Calculated properties

gas-phase formation of RuH$_2$(O)F$_2$ and BH$_2$F from RuH(O)F$_3$ and BH$_3$ via ligand exchange / PW6B95-D3(BJ)//ωB97X-D3(BJ) (remark: not checked against measurements; a species has a lower, rearranged form) / activation enthalpy ΔH‡ at 298 K for the singlet pathway from isolated reactants: -13.6 kJ/mol
gas-phase oxidative addition of H2S to PtCl2(CO) to form PtH(SH)Cl2(CO) / ωB97M-V//ωB97X-D3(BJ) (remark: this method missed its lab check on activation energies; the saddle lies below the product) / activation enthalpy ΔH‡ at 298 K for the singlet pathway from isolated reactants: -21.9 kJ/mol
gas-phase protolysis Mo(CH2CHCH2)Cp(CO)2 + CH3CH(CH3)OH → Mo(CH3CH(CH3)O)Cp(CO)2 + CH3CHCH2 / PW6B95-D3(BJ)//ωB97X-D3(BJ) (remark: the same calculation in ωB97M-V missed its lab check on activation energies) / activation enthalpy ΔH‡ at 298 K for the singlet pathway from isolated reactants: 92.5 kJ/mol
gas-phase conversion of SiH(CH$_3$)$_3$ to SiH$_2$(CH$_3$)$_2$ via protonolysis by H$_2$ with release of CH$_4$ / PW6B95-D3(BJ)//ωB97X-D3(BJ) (remark: the same calculation in ωB97M-V missed its lab check on activation energies) / activation enthalpy ΔH‡ at 298 K for the singlet pathway from isolated reactants: 289.2 kJ/mol
the gas-phase silylation Hf(N(CH3)2)4 + SiHCl3 → Hf(N(CH3)2)3(SiCl3) + HN(CH3)2 / PBE0-D3(BJ)//ωB97X-D3(BJ) (remark: not checked against measurements; the saddle lies below the separated products) / activation enthalpy ΔH‡ at 298 K for the singlet pathway from isolated reactants: 26.7 kJ/mol
gas-phase abstraction from Nb(CH$_3$)$_3$Cl$_2$ by atomic oxygen to form Nb(CH$_2$)(CH$_3$)$_2$Cl$_2$ and OH / CCSD(T)//ωB97X-D3(BJ) (remark: the same calculation in ωB97M-V missed its lab check on activation energies; its basis overbinds saddles with such heavy atoms, so the barrier is probably too low) / transition-state enthalpy relative to the separated reactants at 298 K for the triplet pathway: 24.5 kJ/mol
gas-phase ligand exchange between Ti(N(CH$_3$)$_2$)4 and BCl$_3$ giving Ti(N(CH$_3$)$_2$)3Cl and BCl$_2$N(CH$_3$)$_2$ / r2SCAN-D4//ωB97X-D3(BJ) (remark: not checked against measurements) / activation enthalpy ΔH‡ at 298 K for the singlet pathway from isolated reactants: -112.5 kJ/mol
the gas-phase ligand exchange SiHCl(CH3)2 + BH3 → SiH2ClCH3 + BH2CH3 / PW6B95-D3(BJ)//ωB97X-D3(BJ) (remark: not checked against measurements) / activation enthalpy ΔH‡ at 298 K for the singlet pathway from isolated reactants: 38.2 kJ/mol